scandium antimonide on a silicon(111) substrate by r2SCAN with HSE06 band edges (remark: this method failed its lab check) => Schottky barrier to the conduction band 0.27 eV, Schottky barrier to the valence band 0.85 eV
cubic lanthanum tristannide (110)/cubic iridium triantimonide (110) stack by r2SCAN+rVV10 with HSE06 band edges (remark: this method failed a lab check: a barrier's change between two metals on one substrate) => Schottky barrier to the conduction band 0.80 eV, Schottky barrier to the valence band -0.10 eV
monoclinic zirconium tritelluride (10$\bar{1}$)/rhombohedral BiAlO$_3$(11$\bar{2}$0) stack by r2SCAN+rVV10 with HSE06 band edges (remark: this method failed a lab check: a barrier's change between two metals on one substrate) => Schottky barrier to the conduction band 0.44 eV, Schottky barrier to the valence band 3.12 eV
single-layer bismuth oxybromide in contact with hafnium nitride (100) by r2SCAN+rVV10 with HSE06 band edges (remark: this method failed a lab check: a barrier's change between two contacts, against spectra) => Schottky barrier to the conduction band -0.99 eV
PtSn$_4$ on a gallium nitride (000$\bar{1}$) substrate by r2SCAN with HSE06 band edges (remark: this method failed its lab check) => Schottky barrier to the conduction band 1.09 eV, Schottky barrier to the valence band 2.06 eV